Relaxed structures from a DFT study of P on B's site at the As core of the 30° Shockley partial in BAs (F-43m)

They can include metastable forms and reference structures, such as a clean host or a free molecule. Learned potentials proposed many of the starting structures, and made any amorphous part.

The defect in the dipole's cell (As288B287P, charge -1, net moment 1 μB), relaxed in r2SCAN:
576
Lattice="18.0959 -16.6167 0.8433 17.1672 16.6167 -0.6945 0 0 13.5337" pbc="T T T"
As 10.564 7.954 -0.251
B 10.582 5.853 -0.209
B 12.54 8.637 -0.156
B 24.262 8.647 -0.21
As 14.545 5.175 -0.094
As 20.406 5.181 -0.086
B 16.497 5.867 -0.079
B 22.343 5.88 -0.134
As 16.473 7.939 -0.096
As 22.324 7.943 -0.145
B 18.427 8.628 -0.095
As 12.549 10.719 -0.141
As 18.43 10.698 -0.075
B 14.525 11.398 -0.081
B 20.381 11.387 -0.097
As 12.679 2.399 -0.025
As 18.524 2.414 -0.006
P 8.428 2.938 -0.036
B 14.616 3.102 -0.03
B 20.455 3.112 -0.038
As 14.569 13.472 -0.018
As 20.405 13.458 -0.045
B 16.542 14.166 0.004
As 16.679 -0.353 0.102
B 12.815 0.325 0.107
B 18.606 0.341 0.077
As 14.829 -3.122 0.207
B 22.657 -2.408 0.227
As 10.914 -0.396 0.178
B 10.948 -2.474 0.267
As 24.707 -5.854 0.38
B 9.055 -5.284 0.405
As 9.048 -3.256 0.401
As 26.687 -3.021 0.425
As 7.095 -5.925 0.499
B 26.681 -5.135 0.475
B 5.18 -2.471 0.607
As 5.229 -0.375 0.732
B 28.706 -2.377 0.776
B 3.336 0.344 0.807
As 34.759 -0.356 0.963
B 32.846 0.351 1.013
As 3.501 2.43 0.973
B 5.485 3.096 1.002
As 5.58 5.179 1.121
As 28.849 -0.297 1.154
B 29.109 3.185 1.293
As 29.136 5.234 1.322
B 7.568 5.865 1.333
B 25.254 5.917 1.444
B 9.568 8.658 1.402
As 27.178 2.523 1.487
As 11.609 5.163 1.534
As 23.326 5.197 1.544
As 25.243 7.965 1.451
B 23.364 3.13 1.587
As 17.484 5.176 1.624
B 13.559 5.872 1.581
B 19.428 5.869 1.607
As 13.533 7.948 1.554
As 19.405 7.937 1.593
B 15.494 8.634 1.592
B 21.35 8.628 1.56
As 15.5 10.708 1.612
As 21.349 10.691 1.576
B 17.462 11.396 1.627
B 21.539 0.35 1.736
As 9.961 2.299 1.745
As 15.608 2.41 1.694
As 21.442 2.422 1.654
B 11.799 3.095 1.694
B 17.543 3.105 1.677
As 17.498 13.469 1.684
B 19.455 14.164 1.672
As 15.778 -14.174 1.847
B 17.731 -13.475 1.831
As 8.104 -0.537 1.833
As 13.775 -0.364 1.825
As 19.609 -0.349 1.771
As 25.397 -0.295 1.756
B 15.702 0.338 1.787
As 17.787 -11.403 1.896
B 19.75 -10.712 1.909
As 19.773 -8.638 1.941
B 15.864 -7.944 1.943
As 15.852 -5.877 1.937
B 17.799 -5.185 1.924
As 17.757 -3.115 1.881
B 13.849 -2.436 1.899
B 19.701 -2.421 1.876
B 9.969 0.262 1.888
B 13.911 -10.698 1.954
As 13.919 -8.636 1.976
B 21.738 -7.95 1.983
As 21.735 -5.872 1.972
B 11.952 -5.213 1.995
B 23.698 -5.174 2.037
As 11.923 -3.148 1.963
As 23.668 -3.094 1.969
B 25.62 -2.359 2.025
As 25.688 -8.652 2.146
B 10.027 -7.978 2.076
As 10.02 -5.93 2.084
B 8.082 -2.547 2.098
As 27.678 -5.857 2.214
B 6.126 -5.242 2.216
B 27.165 0.57 2.174
As 6.14 -3.187 2.252
B 29.665 -5.195 2.381
B 6.343 0.323 2.406
As 29.704 -3.115 2.452
B 31.707 -2.442 2.526
As 2.374 -0.359 2.486
B 0.454 0.348 2.537
As 31.896 -0.356 2.691
As 6.592 2.389 2.671
B 30.021 0.347 2.774
As 30.073 2.452 2.924
B 28.167 5.925 3.035
B 8.661 3.006 3.139
B 26.206 3.289 3.139
As 8.603 5.122 3.055
As 26.207 5.293 3.133
As 10.563 7.948 3.129
B 10.573 5.852 3.169
B 22.349 5.878 3.249
As 22.327 7.941 3.239
B 12.536 8.638 3.227
B 24.271 8.632 3.174
As 12.546 10.722 3.245
As 24.328 2.459 3.282
B 20.463 3.109 3.346
As 14.554 5.176 3.297
As 20.412 5.179 3.298
B 16.502 5.87 3.309
As 16.477 7.941 3.288
B 18.43 8.631 3.289
As 18.434 10.702 3.307
B 14.522 11.4 3.306
B 20.388 11.393 3.285
As 20.42 13.465 3.334
B 24.363 0.368 3.395
As 12.736 2.402 3.397
As 18.532 2.414 3.381
B 14.655 3.103 3.392
As 14.563 13.475 3.373
B 16.536 14.167 3.393
As 18.683 -14.178 3.51
B 20.655 -13.48 3.524
As 16.695 -0.353 3.486
As 22.481 -0.337 3.465
B 12.793 0.321 3.514
B 18.626 0.342 3.459
B 14.838 -13.465 3.567
As 14.874 -11.396 3.623
As 20.725 -11.408 3.597
B 16.824 -10.706 3.6
As 16.839 -8.636 3.629
B 18.793 -7.946 3.63
As 18.784 -5.875 3.624
B 14.872 -5.19 3.631
B 20.738 -5.185 3.645
As 14.835 -3.123 3.592
As 20.697 -3.113 3.593
B 16.77 -2.425 3.563
B 22.643 -2.407 3.615
As 10.873 -0.427 3.595
B 22.707 -10.729 3.654
As 11.004 -8.647 3.746
As 22.728 -8.644 3.689
B 12.945 -7.95 3.681
As 12.934 -5.89 3.677
B 10.95 -2.482 3.671
B 24.701 -7.949 3.801
As 24.711 -5.854 3.765
B 9.042 -5.245 3.793
As 9.027 -3.187 3.793
As 26.702 -3.034 3.802
As 7.097 -5.928 3.884
B 26.688 -5.14 3.856
B 5.207 -2.462 3.983
B 27.227 0.566 3.998
B 28.734 -2.394 4.137
As 5.323 -0.371 4.089
B 3.395 0.342 4.166
As 3.562 2.428 4.341
As 34.741 -0.356 4.371
As 28.982 -0.32 4.414
B 32.819 0.349 4.425
B 5.583 3.102 4.386
As 5.603 5.181 4.506
B 29.126 3.194 4.641
As 27.209 2.515 4.716
As 29.141 5.239 4.694
B 7.59 5.844 4.691
B 9.568 8.658 4.782
As 9.66 2.346 4.929
As 11.577 5.159 4.903
As 23.324 5.199 4.938
B 25.252 5.919 4.858
As 13.524 7.94 4.935
As 25.242 7.966 4.856
B 21.348 8.625 4.943
As 25.526 -0.28 5.016
As 21.439 2.423 5.048
B 11.634 3.078 4.999
B 23.359 3.132 4.979
As 17.488 5.176 5.009
B 13.542 5.862 4.961
B 19.429 5.869 4.991
As 19.404 7.936 4.976
B 15.49 8.628 4.974
As 15.5 10.703 4.994
As 21.345 10.687 4.96
B 17.463 11.393 5.008
B 19.461 14.164 5.049
B 21.52 0.349 5.145
As 15.628 2.411 5.089
B 17.556 3.106 5.072
As 17.503 13.466 5.063
As 15.772 -14.175 5.237
B 17.73 -13.475 5.218
As 13.789 -0.366 5.202
As 19.599 -0.349 5.175
B 9.829 0.291 5.241
B 15.712 0.337 5.168
As 17.788 -11.402 5.28
B 13.913 -10.694 5.332
B 19.753 -10.711 5.291
As 19.775 -8.636 5.324
B 15.864 -7.942 5.326
As 15.852 -5.876 5.322
B 17.797 -5.184 5.308
As 11.929 -3.156 5.348
As 17.756 -3.115 5.267
As 23.681 -3.081 5.347
B 13.854 -2.438 5.283
B 19.699 -2.421 5.263
As 13.92 -8.634 5.359
B 21.742 -7.948 5.366
As 21.74 -5.868 5.354
B 11.955 -5.218 5.381
B 23.706 -5.166 5.418
B 25.646 -2.346 5.388
As 25.698 -8.669 5.52
B 10.027 -7.979 5.456
As 10.021 -5.932 5.458
B 8.055 -2.557 5.53
As 27.675 -5.857 5.599
B 6.119 -5.249 5.6
As 6.124 -3.197 5.642
B 29.658 -5.19 5.77
As 29.691 -3.104 5.847
As 8.058 -0.553 5.798
As 2.401 -0.358 5.848
B 6.252 0.332 5.825
B 31.687 -2.436 5.916
B 0.484 0.347 5.904
As 31.797 -0.344 6.104
As 6.535 2.392 6.116
B 29.849 0.382 6.195
As 30.019 2.464 6.311
As 8.578 5.129 6.444
B 28.174 5.91 6.417
B 8.575 3.022 6.503
B 26.269 3.119 6.511
As 26.242 5.202 6.51
B 10.557 5.847 6.55
As 10.556 7.944 6.51
B 22.344 5.88 6.635
As 22.324 7.942 6.623
B 12.531 8.632 6.608
B 24.262 8.645 6.557
As 12.546 10.716 6.624
B 24.515 0.381 6.743
As 12.645 2.398 6.732
As 24.351 2.442 6.658
B 14.597 3.102 6.745
B 20.46 3.112 6.736
As 14.538 5.175 6.674
As 20.408 5.18 6.684
B 16.493 5.866 6.69
As 16.471 7.938 6.671
B 18.426 8.627 6.672
As 18.429 10.698 6.691
B 14.523 11.396 6.684
B 20.381 11.387 6.669
As 14.568 13.471 6.748
As 20.406 13.458 6.718
As 22.563 -0.337 6.826
B 18.608 0.341 6.849
As 18.532 2.414 6.771
B 16.54 14.165 6.768
As 18.7 -14.178 6.88
B 14.807 -13.471 6.948
B 20.68 -13.481 6.889
B 16.766 -2.426 6.949
As 10.895 -0.384 6.94
As 16.682 -0.355 6.875
B 12.802 0.326 6.875
As 14.864 -11.399 7.005
As 20.731 -11.407 6.975
B 16.817 -10.707 6.98
B 22.71 -10.729 7.033
As 16.837 -8.636 7.01
B 18.792 -7.944 7.011
As 18.785 -5.872 7.005
B 14.869 -5.192 7.017
B 20.742 -5.181 7.025
As 14.83 -3.123 6.979
As 20.704 -3.108 6.973
B 10.94 -2.468 7.037
B 22.658 -2.407 6.994
As 11 -8.651 7.13
As 22.731 -8.644 7.07
B 12.943 -7.955 7.066
As 12.93 -5.894 7.064
As 24.71 -5.857 7.146
B 24.705 -7.956 7.175
B 9.054 -5.286 7.175
B 26.682 -5.134 7.241
As 9.045 -3.259 7.171
As 26.687 -3.021 7.191
As 7.094 -5.927 7.266
B 5.182 -2.468 7.368
B 28.706 -2.377 7.542
As 5.237 -0.368 7.493
B 3.34 0.346 7.569
As 34.757 -0.358 7.724
As 3.522 2.432 7.736
B 32.844 0.351 7.775
B 5.534 3.107 7.795
As 28.849 -0.297 7.92
As 5.584 5.186 7.898
B 29.108 3.185 8.059
As 29.136 5.233 8.088
B 7.573 5.849 8.079
B 25.255 5.917 8.212
As 25.243 7.965 8.219
B 9.565 8.655 8.163
As 9.636 2.355 8.303
As 27.178 2.523 8.254
As 11.567 5.163 8.283
As 23.327 5.197 8.312
B 13.534 5.862 8.343
As 13.519 7.94 8.318
B 21.347 8.624 8.327
As 21.344 10.686 8.343
As 21.447 2.422 8.423
B 11.605 3.085 8.374
B 17.532 3.104 8.446
B 23.368 3.13 8.356
As 17.479 5.175 8.391
B 19.425 5.867 8.375
As 19.402 7.934 8.36
B 15.485 8.628 8.358
As 15.494 10.703 8.378
B 17.457 11.392 8.393
As 17.493 13.465 8.448
B 19.449 14.159 8.434
As 19.611 -0.35 8.539
As 25.398 -0.295 8.523
B 21.541 0.35 8.504
As 15.588 2.41 8.457
As 15.769 -14.174 8.601
B 17.717 -13.473 8.578
As 17.759 -3.115 8.649
B 19.703 -2.421 8.643
As 8.066 -0.556 8.627
As 13.763 -0.361 8.591
B 9.883 0.306 8.607
B 15.692 0.338 8.555
As 17.784 -11.402 8.655
B 13.91 -10.699 8.72
B 19.746 -10.708 8.665
As 13.919 -8.638 8.743
As 19.771 -8.635 8.702
B 15.864 -7.945 8.709
B 21.736 -7.945 8.743
As 15.853 -5.878 8.704
As 21.735 -5.869 8.735
B 17.799 -5.185 8.691
As 11.915 -3.141 8.728
As 23.668 -3.093 8.734
B 13.843 -2.433 8.667
B 10.027 -7.977 8.845
B 11.949 -5.209 8.764
B 23.699 -5.173 8.8
B 25.62 -2.359 8.791
As 25.691 -8.666 8.904
As 10.018 -5.928 8.855
B 8.064 -2.559 8.868
B 27.165 0.57 8.941
As 27.677 -5.86 8.979
B 6.12 -5.249 8.982
As 6.127 -3.198 9.017
B 29.664 -5.197 9.147
As 29.704 -3.116 9.218
As 2.362 -0.364 9.242
B 6.309 0.313 9.191
B 31.706 -2.443 9.292
B 0.445 0.346 9.295
As 31.896 -0.357 9.456
B 30.021 0.347 9.54
As 6.495 2.384 9.495
As 30.073 2.451 9.689
As 8.567 5.132 9.825
B 28.168 5.925 9.802
B 8.531 3.028 9.887
B 26.209 3.289 9.907
As 26.208 5.293 9.901
B 10.551 5.845 9.935
As 10.552 7.944 9.895
B 24.27 8.633 9.941
B 22.349 5.877 10.016
As 22.326 7.94 10.006
B 12.529 8.633 9.994
As 12.543 10.719 10.012
As 12.626 2.396 10.116
As 18.529 2.413 10.144
As 24.33 2.459 10.05
B 14.583 3.101 10.127
B 20.462 3.109 10.112
As 14.532 5.173 10.056
As 20.411 5.179 10.064
B 16.489 5.864 10.072
As 16.469 7.936 10.054
B 18.423 8.625 10.055
As 18.428 10.696 10.073
B 14.519 11.397 10.073
B 20.38 11.385 10.052
As 14.561 13.473 10.139
As 20.406 13.455 10.099
As 18.65 -14.177 10.249
B 20.596 -13.474 10.248
As 16.692 -0.353 10.25
As 22.482 -0.337 10.233
B 18.624 0.342 10.224
B 24.365 0.368 10.163
B 16.535 14.165 10.159
B 14.837 -13.466 10.329
B 16.769 -2.424 10.329
As 10.829 -0.388 10.335
B 12.76 0.325 10.271
As 14.874 -11.398 10.388
As 20.706 -11.403 10.353
B 16.822 -10.707 10.363
B 22.685 -10.712 10.41
As 16.839 -8.636 10.394
As 22.719 -8.634 10.449
B 12.945 -7.95 10.447
B 18.792 -7.946 10.395
As 12.933 -5.889 10.442
As 18.784 -5.875 10.39
B 14.872 -5.19 10.397
B 20.738 -5.185 10.41
As 14.832 -3.121 10.357
As 20.698 -3.114 10.359
B 10.926 -2.459 10.423
B 22.644 -2.408 10.381
As 11.005 -8.647 10.513
As 24.709 -5.854 10.527
B 24.696 -7.949 10.553
B 9.037 -5.241 10.564
B 26.687 -5.141 10.621
As 9.013 -3.18 10.565
As 26.702 -3.035 10.568
As 7.094 -5.927 10.651
B 5.187 -2.482 10.745
As 5.278 -0.402 10.847
B 27.228 0.566 10.765
B 28.734 -2.394 10.904
B 3.362 0.338 10.925
As 34.738 -0.357 11.136
As 3.437 2.433 11.064
B 5.365 3.121 11.075
As 28.983 -0.32 11.181
B 32.817 0.349 11.191
As 5.548 5.19 11.26
B 29.13 3.193 11.409
B 7.551 5.858 11.442
As 27.212 2.515 11.484
As 29.143 5.238 11.461
B 9.563 8.654 11.55
B 25.252 5.92 11.625
As 25.242 7.967 11.623
As 9.648 2.325 11.658
B 23.359 3.132 11.745
As 11.568 5.161 11.667
As 23.324 5.199 11.704
B 13.537 5.859 11.729
As 13.521 7.939 11.702
As 19.402 7.935 11.741
B 15.488 8.626 11.741
B 21.347 8.625 11.709
As 21.343 10.687 11.727
As 25.527 -0.281 11.783
As 15.601 2.41 11.831
As 21.439 2.422 11.813
B 11.611 3.084 11.784
B 17.539 3.105 11.822
As 17.482 5.175 11.771
B 19.426 5.867 11.755
As 15.498 10.701 11.761
B 17.461 11.391 11.775
As 17.5 13.465 11.831
B 19.457 14.161 11.818
As 19.598 -0.35 11.94
B 15.702 0.339 11.926
B 21.52 0.349 11.911
As 15.768 -14.175 12.001
B 17.721 -13.475 11.979
As 17.783 -11.403 12.045
As 17.756 -3.115 12.032
B 13.848 -2.434 12.043
B 19.698 -2.422 12.029
As 13.778 -0.362 11.958
B 9.815 0.283 12.028
B 13.915 -10.695 12.099
B 19.744 -10.709 12.056
As 13.921 -8.635 12.125
As 19.771 -8.635 12.09
B 15.865 -7.944 12.093
B 21.737 -7.945 12.131
As 15.852 -5.877 12.088
As 21.738 -5.866 12.12
B 11.952 -5.211 12.141
B 17.798 -5.185 12.075
As 11.921 -3.145 12.103
As 23.681 -3.082 12.113
B 10.027 -7.978 12.222
As 10.02 -5.931 12.224
B 23.705 -5.167 12.183
B 25.646 -2.347 12.155
As 25.68 -8.656 12.283
B 8.044 -2.538 12.307
As 27.673 -5.858 12.366
B 6.118 -5.248 12.367
As 6.117 -3.196 12.41
B 29.657 -5.191 12.537
As 29.691 -3.105 12.614
As 8.026 -0.524 12.609
As 2.391 -0.361 12.618
B 6.177 0.311 12.565
B 31.688 -2.436 12.684
B 0.477 0.347 12.674
As 6.214 2.374 12.716
As 31.799 -0.344 12.872
B 29.851 0.381 12.963
As 30.024 2.464 13.081
As 8.572 5.27 13.199
B 28.175 5.91 13.183
B 26.269 3.119 13.278
As 26.243 5.202 13.276
As 24.351 2.441 13.424
B 24.514 0.38 13.51
As 22.563 -0.338 13.592
As 18.68 -14.177 13.651
B 14.815 -13.472 13.721
B 20.64 -13.481 13.657
As 20.715 -11.408 13.743
As 20.704 -3.108 13.74
B 16.765 -2.425 13.713
As 14.866 -11.4 13.775
B 16.819 -10.709 13.751
B 22.692 -10.723 13.801
As 16.838 -8.637 13.779
As 22.722 -8.641 13.837
B 12.943 -7.954 13.83
B 18.793 -7.946 13.78
As 12.929 -5.891 13.826
As 18.786 -5.874 13.773
B 14.869 -5.191 13.78
B 20.742 -5.182 13.794
As 11.001 -8.652 13.896
B 24.697 -7.952 13.945
